With r2SCAN, we obtain for BaMg$_{6}$Si$_{2}$(001) (C2/m, no. 12) an E$_{surf}$ of 0.69 J m-2.

With r2SCAN, we obtain for Zr$_{6}$AuBi$_{2}$(10$\bar{1}$0) (P$\bar{6}$2m, no. 189) a vacuum work function of 3.89 eV.

With r2SCAN+rVV10, we obtain for MgCd$_{2}$Te$_{2}$S (Imm2, no. 44) a mean atomic volume of 30.3 Å3/atom.

With r2SCAN+rVV10, we obtain for TaTe$_{4}$ (P4/mcc, no. 124) a bulk modulus B$_{0}$ of 43 GPa.